Calculated properties

[PBEsol] α-cristobalite SiO2(101) slab bearing 4.9 single silanols (≡Si-OH) per square nanometer of surface, band of the symmetric Si-C stretch of CH3 bonded to Si (mixed with the symmetric Si-O stretch of O bonded to two Si; one mode per cell) at the reacting site before the step O-SiMe3* + AlCl3 → O-AlCl2* + SiMe3Cl (earlier: SiMe3(NMe2) binds at O-H and loses NMe2 as HNMe2), simulation cell of 1.6 nm² (remark: not checked against measurements; less sure, as it couples to atoms that were held): infrared intensity (per cell, field normal to the surface) = 5.2 km/mol